wurtzite AlN in P63mc, Mg on Al's site next to interstitial H, charge +1, spin 1/2, about Cs symmetry, nucleus: Al with 4 N at 1.87 to 1.91 Å, 1.91 Å from the atom with the most spin by PBEsol on HSE06 geometries (remark: the isotropic part lacks core polarization) → isotropic hyperfine parameter a for ²⁷Al -14.3 MHz, b(²⁷Al) = (A∥ − A_iso)/2 0.96 MHz